First-principles data

H-terminated Si(100)-(2×1) (one H per dimer atom), band of the bend of SiH bonded to three Si (4 modes per cell) at the reacting site before the step Si-H* + MoO2Cl2 → Si-MoO2Cl* + HCl, in-plane cell area of 1.2 nm²
functional: rev-vdW-DF2
remark: not checked against measurements
out-of-plane IR intensity per cell: 0.4 km/mol

α-cristobalite SiO2(101) with 4.9 single silanols per nm², band of the Si-O stretch of O bonded to Ga and Si (one mode per cell) at the reacting site after the step O-H* + GaMe3 → O-GaMe2* + CH4, 1.6 nm² cell
functional: DFT-PBEsol
remark: not checked against measurements; the product may have lower forms
out-of-plane IR intensity per cell: 150 km/mol